First-principles data

With r2SCAN, we obtain for an O atom (bonded to 3 In; 3.10 Å from the defect) at an O vacancy holding one H (charge -1; as H on metal; the missing O was bonded to 1 In and 3 Zn; nearest metals Zn at 2.2 Å, Zn at 2.2 Å, Zn at 2.2 Å, In at 2.3 Å and Zn at 2.7 Å) in amorphous indium-zinc oxide (1:1 In:Zn) (remark: not checked against measurements; a learned potential made the glass; it may ionize in a larger cell; metals trap two of the electrons, and in HSE06 such forms are almost never as stable as charge +1; without the cell's charged background, about 0.2 eV higher per unit of positive charge; with the core hole its sign may differ) an initial-state O 1s binding-energy shift (relative to its element's mean in the defect-free film) of -0.37 eV and an initial-state O 1s binding-energy shift (relative to the same atom without the defect) of 0.09 eV.
Calculations on the band of the antisymmetric C-H stretch of CH3 bonded to Pt (2 modes per cell) at the reacting site after the step Pt(MeCp)Me3 → Pt(MeCp)Me2* + Me* on clean Mo(110) (1.1 nm² cell) with PBEsol (remark: such values missed their lab check in r2SCAN+rVV10; other bonds also changed, which the equation doesn't show; the product may have lower forms) yield a harmonic wavenumber (intensity-weighted mean) of 3031 cm-1.
With r2SCAN on HSE06 geometries, we obtain for Pd incorporated on the Zr sublattice (Pd_Zr) in m-zirconium dioxide (charge +2, spin 1, about C1 symmetry, nucleus: O with 3 Zr at 2.17 to 2.25 Å, 2.61 Å from the atom with the most spin) (remark: a lower, rearranged state exists; in a test radical the isotropic part was over 25% off the all-electron value) an isotropic ¹⁷O hyperfine coupling a of -45.1 MHz and an axial ¹⁷O hyperfine coupling b (A∥ = a + 2b) of -56.1 MHz.
With r2SCAN+rVV10, we obtain for one Cl atom on free-standing monolayer h-BN with a single N vacancy (the relaxed defect's two sides differ, and one is called the upper) (remark: r2SCAN+rVV10 missed the one such barrier measured; the atom probably desorbs more easily than it passes; assumes that the spin changes freely) a barrier to pass through the sheet from where it lands (from above) of 5.22 eV and a barrier to pass through the sheet from where it lands (from below) of 5.22 eV.
With PBEsol ΔSCF on HSE06 geometries, we obtain for an O atom (bonded to 2 Ga at 1.81 to 1.85 Å and 2 Zn at 2.18 to 2.27 Å; 3.3 Å from the defect's centre; 3.5 Å into the amorphous InGaZnO4 from the interface) at an O vacancy with added Cl (charge +1; 2.5 Å into the amorphous InGaZnO4 from the interface) in a stack of amorphous InGaZnO4 capped with amorphous SiO2 (remark: atoms' shifts narrowly missed their lab check; one small model of the interface; includes a wider rearrangement of the stack) a core-level O 1s binding-energy shift (relative to the mean line inside the amorphous InGaZnO4 without the defect) of 0.57 eV, an initial-state part of the O 1s shift (relative to the mean line inside the amorphous InGaZnO4 without the defect) of 0.36 eV and a final-state (screening) part of the O 1s shift (relative to the mean line inside the amorphous InGaZnO4 without the defect) of 0.21 eV.
Calculations on a free-standing 1.28 nm thick (100) film of NiSi (space group Pnma) (20 atomic layers, both faces Si-terminated and cut 0.87 Å above the next Ni layer, with 5.4 O atoms/nm² adsorbed in an ordered layer on the top face, 300 K, current along [001]) with PBEsol on rescaled r2SCAN geometries (remark: not checked against measurements) yield a ballistic conductance per width (Fermi level shifted by -0.2 eV) of 5.21 G₀/nm, a ballistic conductance per width (Fermi level shifted by -0.1 eV) of 5.22 G₀/nm, a ballistic conductance per width (Fermi level shifted by +0.1 eV) of 5.05 G₀/nm and a ballistic conductance per width (Fermi level shifted by +0.2 eV) of 4.97 G₀/nm.
Calculations on the band of the symmetric Ru-C stretch of CH bonded to two C and Ru (mixed with the skeletal bend at Ru bonded to seven C and O; one mode per cell) at the reacting site before the step O-Ru(C5H5)(CO)2* + H2O → O-Ru(OH)(CO)2* + CpH (earlier: RuCpEt(CO)2 binds at O-H and loses Et as C2H6) on α-cristobalite SiO2(101) with 4.9 single silanols per nm² (1.6 nm² cell) with rev-vdW-DF2 (remark: such values missed their lab check in r2SCAN+rVV10; less sure, as it couples to atoms that were held) yield a harmonic wavenumber of 304 cm-1.
With PBE0-D3(BJ)/SMD//B3LYP-D4 with 12 explicit outer waters, we obtain for the acid–base equilibrium [Mn(C6H5N3)(H2O)5]²⁺ ⇌ H⁺ + [Mn(C6H4N3)(H2O)5]⁺ in aqueous medium (ligand, in any protonation state: benzotriazole) (remark: the same calculation in ωB97M-V/SMD missed its lab check; the method's mean absolute error on like measurements is 2.2 log units) a pKa at 25 °C of 5.0.
With RPBE on r2SCAN geometries, we obtain for vacancy-mediated Sb diffusion in hexagonal Ti5Si3 (pentatitanium trisilicide) (space group P63/mcm) (starting from Sb on Ti's site and a vacancy of Ti, whose lowest pair has Sb moved to Si's site) (remark: not checked against measurements; an upper bound; activation energies built on it missed their lab check) a migration barrier (along [001]) of 2.16 eV, a upper bound on the migration barrier (in all three dimensions) of 2.95 eV and a top of the highest hop in which the guest moves (above the lowest guest-vacancy pair) of 0.56 eV.
Calculations on a recoiling Ga atom in InGaAs2 (CuAu-ordered zinc blende structure, bonded to 4 As, 144-atom cell at 0 K, kicked along [0.33 -1 -0.5], 25° from pointing at a bonded neighbour, on a line that passes 1.0 Å from the As atom 2.3 Å ahead, one trajectory after a recoil of 11.9 eV) with r2SCAN molecular dynamics yield a potential energy over the perfect crystal's (at 654.13 fs) of 6.56 eV and a potential energy over the perfect crystal's (at 976.63 fs) of 5.47 eV.
With rev-vdW-DF2, we obtain for the reaction Cu(P(CH3)3)(acac)* → Cu(CH3C(O)CHC(CH2)O)(P(CH3)3)* + H* on Al-terminated θ-CuAl2(001) precovered with 15.9 Al per nm² (1.83 nm² cell, acac: acetylacetonate) (remark: this method missed its lab check on clean surfaces' barriers; the surface itself rearranges) an energy of the transition state relative to the gas-phase reactant of -1.62 eV.
With r2SCAN molecular dynamics, we obtain for the recoil ejection of Hf from the surface of reconstruction of clean monoclinic HfO2(001) in which 2 F were then put in place of O at 0.9 per nm² (kick along the outward normal to the Hf atom, which has 5 Hf-O and 1 Hf-F bonds to the surface and lies 1.20 Å below the highest atom, 1.06 nm² cell at 0 K, one trajectory after a recoil of 18.36 eV) an angle of its flight from the normal (as the HfFO2 comes clear) of 19 degrees, a kinetic energy of its lateral motion (as the HfFO2 comes clear) of 0.26 eV, a kinetic energy of its rotation and vibration (as the HfFO2 comes clear) of 1.02 eV, a kinetic energy of the slab (as the HfFO2 comes clear) of 1.54 eV and a largest displacement in the slab (as the HfFO2 comes clear) of 1.30 Å.
Calculations on a Ga atom (with a share of the trapped electrons; neighbours O at 1.90, 1.90, 2.23 and 2.30 Å; nearest metal Ga at 2.62 Å; 1.48 Å from the defect) at an O vacancy (charge 0; the missing O was bonded to 2 Ga and 1 Zn; nearest metals Ga at 1.5 Å, Ga at 1.5 Å, Zn at 2.3 Å, Ga at 2.9 Å and Ga at 3.3 Å) in amorphous gallium-zinc oxide (2:1 Ga:Zn) with HSE06 on r2SCAN geometries (remark: such values missed their lab check; a learned potential made the glass; the sign means little, as η is near 1) yield a quadrupole coupling C_Q of ⁷¹Ga of 26.4 MHz and a field-gradient asymmetry η of 0.87.
With HSE06 on r2SCAN geometries, we obtain for an O atom (bonded to 1 Ga and 2 Zn at 1.78 to 1.96 Å) in amorphous gallium-zinc oxide (1:1 Ga:Zn) (defect-free, quenched sample 4) (remark: such values missed their lab check; a learned potential made the glass) a quadrupole coupling C_Q of ¹⁷O of 4.43 MHz.
Calculations on interstitial Be at the Frank partial of interstitial type in Si (space group Fd-3m) (Burgers vector 1/3⟨111⟩, line along ⟨110⟩, fault plane (111), core structure: 5/7 ring, with every atom fourfold, one defect per 15.4 Å of line) with r2SCAN (remark: this method missed its lab check) yield a binding energy to the dislocation (positive if they attract, Fermi level 0.16 eV above the valence band) of 0.98 eV and a binding energy to the dislocation (positive if they attract, Fermi level 0.42 eV above the valence band) of 1.24 eV.
With PBEsol ΔSCF on HSE06 geometries, we obtain for an O atom (bonded to 1 Ga at 1.82 Å, 1 Zn at 1.98 Å and 1 In at 2.08 Å; 1.6 Å from the defect's centre; 3.0 Å into the amorphous InGa3Zn2O8 from the interface) at interstitial H (charge +1; 1.6 Å into the amorphous InGa3Zn2O8 from the interface) in a stack of amorphous Al2O3 on amorphous InGa3Zn2O8 (remark: atoms' shifts narrowly missed their lab check; one small model of the interface) a core-level O 1s binding-energy shift (relative to the mean line inside the amorphous InGa3Zn2O8 without the defect) of 0.38 eV, an initial-state part of the O 1s shift (relative to the mean line inside the amorphous InGa3Zn2O8 without the defect) of 0.26 eV and a final-state (screening) part of the O 1s shift (relative to the mean line inside the amorphous InGa3Zn2O8 without the defect) of 0.12 eV.
Calculations on SiICH3* → CH3* + SiI* on the Si-terminated ZrSi2(021) surface (c < a < b) with harmonic transition-state theory on rev-vdW-DF2 (remark: this method missed its lab check on barriers) yield a log10 of the forward rate constant in s⁻¹ (200 °C) of -1.7, a log10 of the forward rate constant in s⁻¹ (300 °C) of 0.8, a log10 of the forward rate constant in s⁻¹ (400 °C) of 2.5 and a log10 of the backward rate constant in s⁻¹ (300 °C, per site at unit coverages) of -4.1.
With RPBE//rev-vdW-DF2, we obtain for AlH3(N(CH3)3) adsorbed on Al-terminated Al3Ta(110) precovered with 7.2 Cl per nm² (1.4 nm² cell) (remark: the same calculation in rev-vdW-DF2 missed its lab check on clean surfaces; the surface itself rearranges; an adsorbed state may be short-lived; the layer has a lower arrangement that the search missed; may include a further rebuilding of the surface) an adsorption energy (negative if bound) of -0.14 eV.
Calculations on wurtzite-structure ZnO with 4.17% cation-site occupancy by gallium and 2.08% charge-compensating metal-site vacancies (stress-free, one quasi-random Zn45Ga2O48 cell, lowest unconstrained path found for polarization reversal in 48 formula units) with LDA (remark: not checked against measurements) yield a switching barrier of 53.8 meV per formula unit.
With r2SCAN+rVV10, we obtain for a single NbOI2-type layer of TaOBrI placed with Br at the top and I at the bottom (relaxed from a polar start) (remark: not checked against measurements; it has no polar well) a Ta-O distance (Ta with 6 neighbors) of 1.93 Å, a shortest Ta-Br distance (Ta with 6 neighbors) of 2.59 Å, a longest Ta-Br distance (Ta with 6 neighbors) of 2.71 Å, a shortest Ta-I distance (Ta with 6 neighbors) of 2.76 Å and a longest Ta-I distance (Ta with 6 neighbors) of 2.85 Å.
Calculations on As incorporated on the O sublattice (As_O) in rhombohedral yttrium oxyfluoride with HSE06 (remark: not checked against measurements) yield a lowest stable charge of -1 e.
Calculations on (10-10) cleavage through a layer of interstitial H in hexagonal GaN (gallium nitride) (space group P63mc) (wurtzite structure, 12.09 H per nm² or 2 per primitive cell of the plane, neutral cell, cut between atomic planes 1.84 Å apart, with Ga and N outermost on both sides) with r2SCAN (remark: not checked against measurements; the guests shear the closed cell, which makes the changes in the works too low; the guests' form in the crystal is probably only metastable) yield a peak traction (in rigid separation) of 10.9 GPa and a relative change in the peak traction (from the pure crystal's) of -70.8 %.
With HISS, we obtain for Tc incorporated on the Al sublattice (Tc_Al) in sapphire (aluminum oxide) (net spin 2 μB at charge +2 and 3 μB at charge +1) (remark: such values missed their lab check) an emission width at 0 K (electron capture at charge +2) of 0.81 eV.
Calculations on Hf incorporated on the Rh sublattice (Hf_Rh) in orthorhombic RhSi (rhodium silicide) (space group Pnma) (rich limits set by the pure elements or spontaneous vacancies, ignoring other compounds) with r2SCAN (remark: not checked against measurements; may not be converged with the cell's size) yield a solution energy (Rh-rich, Hf from bulk Hf) of 1.58 eV and a solution energy (Si-rich, Hf from bulk Hf) of -0.12 eV.
Calculations on an O atom (neighbours Ga at 1.85 Å (which has 4 O), In at 2.06 Å (4 O), Zn at 2.06 Å (4 O); 3.37 Å from the defect) at an O vacancy (charge +2; the missing O was bonded to 1 In, 1 Ga and 1 Zn; nearest metals Ga at 2.0 Å, Zn at 2.3 Å, In at 2.8 Å, Ga at 3.1 Å and Zn at 3.1 Å) in amorphous multicomponent oxide with In, Ga and Zn cations in a mole ratio of 1:4:1 with LAK on r2SCAN geometries (remark: such values missed their lab check; a learned potential made the glass; includes a lasting rearrangement of the glass) yield a quadrupole coupling C_Q of ¹⁷O of 5.44 MHz and a field-gradient asymmetry η of 0.31.
With PBEsol, we obtain for α-PbO2-type TiO2 with 1 Nd for Ti and 1 Ta for Ti in 16 formula units (lowest arrangement found, stress-free) (remark: the same calculation in r2SCAN+rVV10 missed its lab check; the rutile cell is partly reconstructed; the rutile cell can't hold a distortion that may lower it; the α-PbO2-type cell is partly reconstructed; these methods wrongly put other TiO2 phases below rutile; the α-PbO2-type cell's phonons weren't tested) an energy relative to the rutile phase of -58.8 meV per formula unit.
With PBEsol on r2SCAN geometries, we obtain for vacancy-mediated Be diffusion in hexagonal WC (tungsten carbide) (space group P-6m2) (on W's site, paired with a vacancy of W) (remark: not checked against measurements; may not be converged with the cell's size; the host rearranges differently round the pair and the lone vacancy) a solute-vacancy binding energy (positive if they attract) of 1.07 eV.
With r2SCAN, we obtain for polar orthorhombic (Pca21) Hf0.5Zr0.5O2 with Na on 6.25% of the cation sites and compensating vacancies on 4.69% of the O sites (stress-free, one quasi-random Hf15Zr15Na2O61 cell) (remark: not checked against measurements) a lattice constant a of 5.240 Å, a lattice constant b of 5.063 Å and a lattice constant c of 5.115 Å.
Calculations on rock salt GaN with Li on 4.17% of the cation sites and Ti on 8.33% of the cation sites (stress-free, one quasi-random Ga42Ti4Li2N48 cell) with LDA (remark: not checked against measurements) yield a lattice constant a of 4.188 Å.
With HSE06, we obtain for an O vacancy in amorphous In-Ge oxide (In:Ge = 5:1) (mean over 6 sites with 4 In around the O site) (remark: a learned potential made the glass; not checked against measurements; the RPA puts such levels lower in energy; some of its traps are shallow in r2SCAN, and may ionise in a larger cell; leaves out sites that trap nothing; at some sites another trap is over 1 eV lower) a transition level below conduction band (+2/0, with both charges kept at one site) of -0.33 eV.
Calculations on an In atom (bonded to 6 O; 3.50 Å from the defect) at an O vacancy (charge +2; the missing O was bonded to 2 In and 2 Ga; nearest metals In at 2.2 Å, Ga at 2.3 Å, Ga at 2.4 Å, In at 2.7 Å and Ga at 3.3 Å) in amorphous InGaZnO4 with r2SCAN (remark: not checked against measurements; a learned potential made the glass; without the cell's charged background, about 0.2 eV higher per unit of positive charge; with the core hole its sign may differ) yield an initial-state In 1s binding-energy shift (relative to its element's mean in the defect-free film) of -0.02 eV and an initial-state In 1s binding-energy shift (relative to the same atom without the defect) of 0.02 eV.
With optB88-vdW//rev-vdW-DF2, we obtain for the reaction RhCl(PF3)2* → RhCl(PF3)* + PF3* on Rh(211) precovered with 5.6 Cl per nm² (1.78 nm² cell) (remark: the same calculation in rev-vdW-DF2 missed its lab check on clean surfaces' barriers; a bond is so stretched that an adsorbate may be little more than its pieces; an adsorbed state may be short-lived; it may split as it lands) an activation barrier from the adsorbed reactant of 0.05 eV.